PBE+D2 gives NbV2MoO6 in #146 (remark: doubtful) a maximum spin magnetic moment on a single atom of 1.306 μB.

DFT (r2SCAN) gives substitutional nitrogen on the oxygen site in Na2MgC2O6 in #148 (1 out of 24) (remark: doubtful) a maximum spin magnetic moment on a single atom of 0.376 μB.